Pd3Au3In2 (R-3m) was studied in MACE-MPA-0 (machine-learned potential), where its volume equals 17.9 Å³ per atom.

LiMn4NaO8 (Pmmn) was studied in PBE+U, where its net magnetic moment equals 1.00 μB per atom.

A 2D sheet of CuI6Zn2 was studied in HSE06 (remark: doubtful: this k-mesh is coarse for a metal), where its work function equals 5.75 eV.

Within PBE, Be3S2Se2Zn (I4/mmm) (remark: doubtful) is found to have a density of states within about 0.2 eV of the Fermi level of 0.065 states/eV per atom.

AgAlCu (P3m1) (ε_[0001] = +1.2%, uniaxial) was studied in PBEsol, where its volume equals 14.7 Å³ per atom.

CoNi2PtSi4 (P21/m) ((001)-plane biaxial strain: -1.6%) was studied in GFN1-xTB (tight binding) (remark: doubtful: it relaxed to a cell whose proportions differ from the given one's by over 8%), where its volume equals 13.8 Å³ per atom.

Within PBE, Fe2Ni3Ru3 (Pmmm) (ε_[010] = +2.4%, uniaxial) is found to have a net magnetic moment of 0.79 μB per atom.

BaO3Zr (I4/m) was studied in SCAN, where its mean electron effective mass equals 1.73 electron masses.

Co2Ru2O7 (Fd-3m) was studied in PBE+U, where its volume equals 11.0 Å³ per atom.

Within PBEsol, CZr (F-43m) (using the SnC cell parameters) is found to have a mean distance to the nearest neighbour of 2.179 Å and a mean distance from the Zr site to its 4 nearest neighbours of 2.179 Å.

Within PBEsol, CrPbSi (C2) is found to have a lattice constant a of 4.762 Å, a lattice constant b of 11.08 Å, a lattice constant c of 6.469 Å, a density of 8.531 g/cm³, a mean distance to the nearest neighbour of 2.569 Å and a β of the conventional cell of 100.5 °.

Within PBEsol, Ca3NiReSe7 (I4mm) (at a pressure of 3 GPa) is found to have a change in volume of -5.635 %.

A 2D sheet of GaSe was studied in GLLB-SC, where its calculated band gap equals 3.42 eV.

La2NiS6Ti (Fm-3m) was studied in PBEsol, where its density of states within about 0.2 eV of the Fermi level equals 0.314 states/eV per atom.

MgCd2 (C2/m) (-1% biaxial strain in the (001) plane) was studied in PBEsol, where its volume equals 20.3 Å³ per atom.

rhombohedral Bi (R-3m) was studied in optB86b-vdW (remark: doubtful), where its density of states within about 0.4 eV of the Fermi level equals 0.190 states/eV per atom.

Si5Sn7 (P3m1) was studied in PBEsol, where its density equals 4.823 g/cm³, its mean distance to the nearest neighbour equals 2.586 Å, its lattice constant a equals 4.246 Å, its lattice constant c equals 21.43 Å and its mean distance from the Sn site to its 4 nearest neighbours equals 2.709 Å.

Within LDA, CN3Nb2Ti2 (I4/mmm) (shear strain of +1.2% between the [110] and [001] directions) is found to have a calculated band gap of 0.00 eV.

HfO2 (C2/m) ((100)-plane biaxial strain: +1.6%) was studied in r2SCAN, where its calculated band gap equals 5.32 eV. As measured, unstrained HfO2 (monoclinic, P21/c) has a band gap of 5.7 eV.

Within PBE, CaPbHf2O6 (Pmm2) (remark: doubtful) is found to have a mean electron effective mass of 0.89 electron masses.

Within MACE-MPA-0 (machine-learned potential), beta-SiZr ((010)-plane biaxial strain: -1.5%) is found to have an energy relative to the unstrained cell of 10.03 meV/atom and a mean in-plane stress, positive in tension of -6.335 GPa.

Within PBE, S6Sn2Ta (P-3m1) is found to have a density of states within about 0.2 eV of the Fermi level of 0.239 states/eV per atom.

chalcopyrite AgAlS2 (I-42d) was studied in PBE0, where its calculated smallest direct gap equals 3.542 eV. As measured, AgAlS2 (I-42d) has a band gap of 3.13 eV (chalcopyrite).

NbMoN2 (P-3m1) was studied in PBEsol, where its volume equals 10.1 Å³ per atom.